Computed values

compound	symmetry	system	method	remark	result
URhIn (10-10)	P-62m, hexagonal	12.3 Å film	PBEsol	-	work function 3.4 eV
Li3Ba2NbN4 (001)	C2/c, monoclinic	19.1 Å film	optB88-vdW	-	electron affinity 1.7 eV
Co5BSi2 (101)	I4/mcm, tetragonal	7.7 Å film	PBEsol	-	work function 4.9 eV
Ag5Al7	Pm	Cd substituting for Ag (site 1 of 4), 1 in 10	r²SCAN	-	lattice constant a 6.194 Å; lattice constant b 3.919 Å; lattice constant c 8.805 Å; mean distance from the doped site to its 12 nearest neighbours 2.924 Å; change in volume per atom 1.219 %
YScAgCu (110)	F-43m, cubic	7.2 Å film	LDA	-	work function 3.0 eV
W2Si (010)	Fddd, orthorhombic	8.4 Å film	HISS	-	work function 4.2 eV
Nb2Si	I4/mcm, tetragonal	-	r²SCAN	-	volume 16 Å³/atom
In4SbTe3	I4/mmm	-	PBEsol	-	volume 29 Å³/atom
Mg2HgZnTe4	P-4m2, tetragonal	In substitutional on Zn, 1 in 4	HSE06	doubtful: it includes the strain energy of another functional's geometry	substitution energy 1.2 eV
RuAl2 (001)	Fddd, orthorhombic	6.6 Å film	r²SCAN	-	surface energy 2.1 J/m2
La4InTe3	I4/mmm, tetragonal	Zn substitutional on In, 1 in 4	r2SCAN+SOC	doubtful: it includes the strain energy of another functional's geometry	substitution energy 1.0 eV
CuAl2-type Cr2B	-	Cl substitutional on B, 12.5% Cl	PBEsol	-	density of states within about 0.4 eV of the Fermi level 0.854 states/eV per atom